Calculated properties

Si-I, Co on a lattice site, charge 0, spin 1/2, about C3v symmetry, nucleus: Si with 4 Si at 2.34 to 2.36 Å, 3.91 Å from the atom with the most spin, mean of 3 alike
functional: DFT-HSE06
remark: not fully relaxed; may be spin-contaminated; the isotropic part lacks core polarization
principal ²⁹Si hyperfine value (smallest in size): -15.9 MHz
principal ²⁹Si hyperfine value (middle in size): -17.1 MHz
principal ²⁹Si hyperfine value (largest in size): -25.7 MHz